Calculated properties

According to HSE06 on r2SCAN geometries, an O atom (bonded to 2 In and 2 Zn; 3.73 Å from the defect) at interstitial H (charge -1; as a hydroxyl; nearest metals In at 2.6 Å, Zn at 2.6 Å, Ga at 3.0 Å, Ga at 3.0 Å and Ga at 3.1 Å) in amorphous InGaZnO₄ with a low mass density of 5.24 g cm⁻³ (remark: such values missed their lab check; a learned potential made the glass; metals trap two of the electrons, and in HSE06 such forms are almost never as stable as charge +1) has a ¹⁷O QCC (C_Q) of -3.81 MHz.